Within DFT-LDA, the (110) cubic intermetallic NbMnCoGa surface (F4̄3m, cubic) (6.2 Å slab) is found to have a work function of 4.49 eV.

Within r²SCAN+SOC, the (001) surface of ZrTiN (C2/m) (19.7 Å film) is found to have a work function of 3.76 eV.

the (112̄0) rhombohedral intermetallic Ca₂LaZn₂Ga₂ surface (R3̄m, rhombohedral) (6.6 Å slab) was studied in r²SCAN, where its work function equals 3.51 eV.

the (101̄0) hexagonal P1 Pd6 Sb2 surface (P6̄2m, hexagonal) (18.0 Å slab) was studied in r²SCAN, where its work function equals 4.65 eV.

A slab model of the (110) surface of intermetallic TiNiCuAl (thickness ≈ 8 Å) was studied in HSE, where its work function equals 4.35 eV.

the (100) tetragonal Mn1 N1 Si1 Y1 surface (P4/nmm, tetragonal) (3.6 Å slab) was studied in vdW-DF2 (remark: doubtful), where its work function equals 4.14 eV.

The (110) surface of In4HgTe3 (P2/c) (11.1 Å film) was studied in r²SCAN+D3(BJ)-ATM, where its work function equals 4.50 eV.

Within r²SCAN+rVV10, the (112̄0) AlB2-type ScZn₂ surface (4.3 Å slab) is found to have a work function of 4.01 eV.

Within GGA-PBEsol, the (110) tetragonal intermetallic HfZr₂Cu surface (P4/mmm, tetragonal) (8.9 Å slab) is found to have a work function of 3.92 eV.

A (001) slab of orthorhombic scandium nickel phosphide (ScNiP) (Pnma, orthorhombic) (10.5 Å slab) was studied in HSE, where its work function equals 2.70 eV.

A (100) slab of tetragonal calcium manganese iron silicide (CaMnFeSi₂) (I4̄m2, tetragonal) (5.8 Å slab) was studied in HSE, where its work function equals 3.67 eV.

A (110) slab of tetragonal tantalum titanium vanadium carbide (Ta₃TiVC₅) (I4mm, tetragonal) (4.4 Å slab) was studied in HSE, where its work function equals 3.33 eV.

Within DFT-LDA, a free-standing 2D crystal of Mo3 N1 S5 Se6 Ta3 (intermediate pair) (remark: doubtful) is found to have a work function of 6.06 eV.

the (110) orthorhombic intermetallic TaNbNi surface (Fmmm, orthorhombic) (8.4 Å slab) was studied in HSE12s, where its work function equals 4.09 eV.

the (110) Heusler ScCu₂Ga surface (Fm3̄m, cubic) (10.8 Å slab) was studied in HSE, where its work function equals 3.91 eV.

Within HSE, the (110) tetragonal Se1 Si1 Y2 surface (I4₁/amd, tetragonal) (8.1 Å slab) is found to have a work function of 3.75 eV.

A free-standing 2D crystal of tetragonal palladium bismuth selenide (Pd₅BiSe₂) (I4/mmm, tetragonal) (number of layers: 2) was studied in HSE06+D3(BJ), where its work function equals 4.94 eV.

the (101̄0) hexagonal intermetallic Nb₂CuZn₃ surface (P6₃/mmc, hexagonal) (13.0 Å slab) was studied in BEEF-vdW, where its work function equals 4.03 eV.

Within HISS, the (001) orthorhombic intermetallic Sc₃Cu surface (Pnma, orthorhombic) (9.0 Å slab) is found to have a work function of 3.86 eV.

A slab model of the (001) surface of intermetallic NbIr (ca. 10 Å thick, outermost niobium exchanged for tantalum) was studied in GGA-PBEsol, where its work function equals 4.33 eV.

Within r²SCAN+SOC, a (111) slab of cubic palladium silicide (Pd₂Si) (Fm3̄m, cubic) (13.1 Å slab) is found to have a work function of 4.46 eV. In experiments on Pd2Si (P-62m), the work function is 5.1 eV (approximate mid-value of reported values).

Within GGA-PBEsol, the (0001) rhombohedral N1 O1 Zr3 surface (R3̄, rhombohedral) (15.6 Å slab) is found to have a work function of 4.11 eV.

The (010) surface of ZrTiPt2Si2 (Pmc21) (22.3 Å film) was studied in r²SCAN+SOC, where its work function equals 3.85 eV.

Within r²SCAN, the (101̄0) rhombohedral intermetallic SrPtAl₂ surface (R3̄m, rhombohedral) (9.9 Å slab) is found to have a work function of 3.07 eV.

Within HSE, a (10-11) film of YSi2 (about 8 Å thick, with Ga for the outermost Si) is found to have a work function of 4.11 eV.

the (110) tetragonal intermetallic RuPt surface (P4/mmm, tetragonal) (11.4 Å slab) was studied in vdW-DF-cx, where its work function equals 5.47 eV.

Within optB88-vdW, the (100) surface of BaIr2As2 (I4/mmm) (8.1 Å film) (remark: doubtful) is found to have a work function of 3.24 eV.

A (100) slab of tetragonal strontium scandium phosphide (SrScP) (P4/nmm, tetragonal) (16.6 Å slab) was studied in GGA-PBEsol, where its work function equals 3.15 eV.

A slab model of the (001) surface of intermetallic ScIrAl₂ (thickness t ≈ 14 Å (ordered-cell indices)) was studied in rev-vdW-DF2, where its work function equals 4.17 eV.

the (100) monoclinic intermetallic RuNi₄Al₅ surface (C2/m, monoclinic) (17.8 Å slab) was studied in GGA-PBEsol, where its work function equals 4.43 eV.

Within GGA-PBEsol, the (100) surface of ZrPd5Ag2 (I4/mmm) (6.0 Å film) is found to have a work function of 4.67 eV.

Within HSE, a (100) slab of tetragonal nickel gallium antimonide (Ni₅Ga₂Sb) (I4/mmm, tetragonal) (9.3 Å slab) is found to have a work function of 4.70 eV.